Q: What does r²SCAN give for Hf4ZrN4 (I4/m, no. 87) (ε_biax = -1% in the (001) plane)?
A: The energy difference ΔE with respect to the unstrained lattice is 3.285 meV/atom and the avg. in-plane stress (+ = tension) is -3.648 GPa.